| Compound | System | Theory | Magnetisation integrated within the SiHCl2 group's atomic spheres at t = 18.39 fs [μB] | Magnetisation integrated within the SiHCl2 group's atomic spheres at t = 35.99 fs [μB] | Magnetisation integrated within the SiHCl2 group's atomic spheres at t = 55.79 fs [μB] | Magnetisation integrated within the SiHCl2 group's atomic spheres at t = 82.19 fs [μB] | Magnetisation integrated within the SiHCl2 group's atomic spheres at t = 117.39 fs [μB] |
|---|---|---|---|---|---|---|---|
| Si(110), with one H on each top Si atom, then modified (added HCl: 3.2 per nm²) | recoil ejection of SiHCl2 from the surface, kick along the outward normal to the group SiHCl2 as a whole, which has 1 Si-Si bond to the surface and whose Si lies 1.43 Å below the highest atom, 1.25 nm² cell at 0 K, one trajectory after a recoil of 5.125 eV | r2SCAN molecular dynamics | 0.00 | 0.00 | 0.00 | 0.00 | 0.00 |